compound  space group  system  theory  result
Cu<sub>2</sub>NbO<sub>6</sub>V  R3  -1.5% [0001] uniaxial strain  DFT-PBEsol  E<sub>strained</sub> − E<sub>unstrained</sub> 1.263 meV/atom; stress along the uniaxial loading direction (positive for tension) -2.109 GPa
Ba3SrTa2O9  P63/m  +2.4% biaxial strain in the (0001) plane, other dimensions held  SevenNet-l3i5 (machine-learned potential)  E<sub>strained</sub> − E<sub>unstrained</sub> 12.78 meV/atom; average in-plane normal stress (+ tensile, − compressive) 4.757 GPa